Calculated properties

Calculations on N vacancy close to the Al0.25Ga0.75N(0001)/Al2O3 interface (1.5 Å into the Al0.25Ga0.75N from interface 1, the Ga face, (0001), of Al0.25Ga0.75N against Al2O3, at a site bonded to 1 Al + 3 Ga) with HSE06 hybrid DFT (remark: one site in one model; this method missed its lab check) yield an isotropic Ga-69 hyperfine coupling constant of the atom with the largest spin density, charge state 0 of 2493.6 MHz.
With HSE06 hybrid DFT, we obtain for a Ga dangling bond (backed by three N) with added OH near the interface of SiO2 on the polar faces of GaN (0.7 Å into the GaN from interface 1, the Ga face, (0001), of GaN against SiO2) (remark: one site in one model; the defect moves or rebonds away from this site; this method missed its lab check) an isotropic Ga-69 hyperfine coupling constant of the atom with the largest spin density, charge state +1 of 3102.9 MHz.
With HSE06 hybrid DFT, we obtain for an H interstitial defect near the Al2O3–GaN(0001) interface (0.8 Å into the GaN from interface 2, the N face, (000-1), of GaN against Al2O3, bonded to 1 N at charge +1, bonded to 3 Al at charge -1) (remark: one site in one model; the H stays a proton, with its electrons on the stack's own atoms; this method missed its lab check) an isotropic Ga-69 hyperfine coupling constant of the atom with the largest spin density, charge state 0 of 2015.1 MHz.
With HSE06 hybrid DFT, we obtain for H-decorated O vacancy near the interface of amorphous SiO2 on amorphous InGaZnO4 (interface model 2) (3.2 Å into the amorphous InGaZnO4 from interface 1) (remark: one site in one model; the passivant doesn't stay bonded at the defect; this method missed its lab check) an isotropic Ga-69 hyperfine coupling constant of the atom with the largest spin density, charge state +2 of 1578.8 MHz.
With HSE06 hybrid DFT, we obtain for an N vacancy near the interface of Si3N4 on the polar faces of GaN (6.0 Å into the GaN from interface 2, the N face, (000-1), of GaN against Si3N4, at a site bonded to 4 Ga) (remark: one site in one model; this method missed its lab check) an isotropic Ga-69 hyperfine coupling constant of the atom with the largest spin density, charge state 0 of 868.0 MHz.
Calculations on a near-interface arsenic vacancy at the Al2O3/In0.5Ga0.5As(001) interface with cation termination (7.9 Å into the In0.5Ga0.5As from interface 2, the lower cation-terminated (001) face of In0.5Ga0.5As against Al2O3, at a site bonded to 2 Ga + 2 In) with HSE06 hybrid DFT (remark: one site in one model; this method missed its lab check) yield an isotropic Ga-69 hyperfine coupling constant of the atom with the largest spin density, charge state 0 of 1672.0 MHz.
Calculations on Ga on As's site near the interface of pseudomorphic Al0.25Ga0.75As on GaAs(001) (4.9 Å into the Al0.25Ga0.75As from interface 1, at a site bonded to 1 Al + 3 Ga) with HSE06 hybrid DFT (remark: one site in one model; this method missed its lab check) yield an isotropic Ga-69 hyperfine coupling constant of the atom with the largest spin density, charge state 0 of -83.8 MHz.
Calculations on H interstitial near the amorphous Al2O3/amorphous InGaZnO4 interface (0.1 Å into the amorphous Al2O3 from interface 2, bonded to 1 O at charge +1, bonded to 1 Ga at charge -1) with HSE06 hybrid DFT (remark: one site in one model; the H stays a proton, with its electrons on the stack's own atoms; this method missed its lab check) yield an isotropic Ga-69 hyperfine coupling constant of the atom with the largest spin density, charge state 0 of 3041.5 MHz.
With HSE06 hybrid DFT, we obtain for an N vacancy near the interface of pseudomorphic Al0.25Ga0.75N on GaN(0001) (3.5 Å into the Al0.25Ga0.75N from interface 1, the Ga face, (0001), of GaN against Al0.25Ga0.75N, at a site bonded to 1 Al + 3 Ga) (remark: one site in one model; this method missed its lab check) an isotropic Ga-69 hyperfine coupling constant of the atom with the largest spin density, charge state +2 of 85.5 MHz.
Calculations on a Ga dangling bond (backed by three N) near the interface of Al2SiO5 on GaN(0001) (0.8 Å into the GaN from interface 1, the Ga face, (0001), of GaN against Al2SiO5) with HSE06 hybrid DFT (remark: one site in one model; this method missed its lab check) yield an isotropic Ga-69 hyperfine coupling constant of the atom with the largest spin density, charge state 0 of 3232.3 MHz.
Calculations on a-Al2O3/a-InGa3Zn2O8 interface with a nearby oxygen vacancy (1.2 Å into the amorphous Al2O3 from interface 1, at a site bonded to 2 Al + 1 Ga) with HSE06 hybrid DFT (remark: one site in one model; this method missed its lab check) yield an isotropic Ga-69 hyperfine coupling constant of the atom with the largest spin density, charge state +1 of 3615.9 MHz.